Calculated properties

[ωB97M-V//ωB97X-D3(BJ)] gas-phase DEA channel SeH(NCO) + e⁻ → SeH + NCO⁻ (remark: not checked against measurements): thermochemical threshold at 0 K = -1.05 eV